DFT results

At the r²SCAN level, amorphous W52Ni37Al11 (remark: a learned potential made the glass; some cells are partly ordered) shows a Kubo-Greenwood resistivity at 300 K of 151 μΩ cm.